crystal, symmetry, system, method, remark, result
Au2BiSr2, -, "(110)-cut slab, about 14 Å thick (on the ordered crystal's own axes), with Ca for the outermost Sr", hybrid DFT (HSE06), -, D(E) averaged from about 0.2 eV below to about 0.2 eV above EF 0.233 states/eV per atom
Al4GaN5, #87, -, DFT-PBEsol, -, E_form -1.11 eV atom⁻¹
PtS, #84, "W incorporated on the Pt sublattice (site 3 of 3), 1 in 16", DFT-PBEsol, "doubtful: the moment doesn't fit the electron count, so bands are partly filled on this k-mesh", theoretical E_LUMO − E_HOMO 0.000 eV
H6MnNaRb2, #164, -, DFT-PBEsol, -, lowest zone-center optical phonon frequency (negative if imaginary) 63.24 cm^-1
Br2Cu, #12, "2D sheet, 2 layers", DFT (LDA), -, theoretical electronic band gap 0.00 eV
P6Sc5Y(010), #12, 16.9 Å film, N12, doubtful: it includes the strain energy of another functional's geometry, surface energy σ 1.60 J m⁻²
MgYAl, P63/mmc, -, HSEsol, -, D(E) averaged from about 0.2 eV below to about 0.2 eV above EF 0.254 states/eV per atom
Ba3LaO9Sn2, #164, "In incorporated on the Sn sublattice, 1 in 4", WC, -, D(E) averaged from about 0.4 eV below to about 0.4 eV above EF 0.714 states/eV per atom
Al5Co6Nb(010), #65, 6.1 Å film, hybrid DFT (HSE06), -, theoretical electronic band gap 0.00 eV
beta-MoSi2, P6222, "Br substituting for Si, 1 in 18", DFT-PBEsol, -, ΔE_sub 4.89 eV
In3PdSc4(110), #123, 11.6 Å film, GAM, -, D(E) averaged from about 0.2 eV below to about 0.2 eV above EF 0.948 states/eV per atom
FeHf2PtSb2, #122, -, DFT (r2SCAN), -, hole effective mass (harmonic mean over directions) 1.196 mₑ; arithmetic mean of the Voigt and Reuss shear moduli 75.77 GPa; Hill-averaged Young's modulus 195.0 GPa; elastic tensor component C11 253.9 GPa; elastic tensor component C12 105.6 GPa
Cr3V2, #139, "Ta incorporated on the vanadium sublattice, 1 in 10", rMS-RPBEl, -, D(E) averaged from about 0.4 eV below to about 0.4 eV above EF 0.770 states/eV per atom
AsIn2P, #156, "Si incorporated on the P sublattice (site 3 of 4), 1 in 12", hybrid DFT (HSE06), doubtful: it includes the strain energy of another functional's geometry, ΔE_sub 2.01 eV
AsBaNb, #129, "neutral Ba vacancy, 24-atom cell", DFT (r2SCAN), -, D(E) averaged from about 0.4 eV below to about 0.4 eV above EF 0.445 states/eV per atom
CN5Nb4Ta2, #187, "neutral Nb on the Ta site, 48-atom cell", hybrid DFT (HSE06), -, D(E) averaged from about 0.4 eV below to about 0.4 eV above EF 0.222 states/eV per atom
CrGeO4(110), #109, 8.8 Å film, r²SCAN+rVV10, -, D(E) averaged from about 0.2 eV below to about 0.2 eV above EF 0.282 states/eV per atom; spin polarisation near the Fermi level 100 %; highest spin magnetic moment among all atomic sites 2.133 μB
Sr2Mg2SiGe, P4mm, "Pb substituting for Mg, 1 in 8", DFT (r2SCAN), -, ΔE_sub 1.32 eV
Mo4NbTa2Ti, #166, -, MACE-MPA-0 (machine-learned potential), -, arithmetic mean of the Voigt and Reuss shear moduli 60.39 GPa; Hill-averaged Young's modulus 166.2 GPa; elastic tensor component C11 301.5 GPa; elastic tensor component C12 169.6 GPa; elastic tensor component C13 200.8 GPa; elastic tensor component C33 267.5 GPa
As3Rh6SiSr, #187, "neutral As on the Rh site (12-fold site), 33-atom cell", DFT (r2SCAN), -, average outward relaxation of the first-neighbor shell around the defect 0.042 Å; maximum displacement of a host atom from its unrelaxed position 0.203 Å
BaMg4GeSi2, P4/mmm, "neutral Mg-on-Si antisite, 32-atom cell", DFT-PBEsol, -, D(E) averaged from about 0.4 eV below to about 0.4 eV above EF 0.222 states/eV per atom
C3Mo2Nb2, #12, "Hf incorporated on the Nb sublattice, 1 in 8", DFT-PBEsol, -, ΔE_sub -0.81 eV
In2Li2STe3, #5, "Bi incorporated on the Te sublattice (site 1 of 2), 1 in 12", WC, -, total magnetic moment per cell 1 μB; highest spin magnetic moment among all atomic sites 0.584 μB
AsC6P2Se3Zr12, #189, -, hybrid DFT (HSE06), -, theoretical electronic band gap 0.00 eV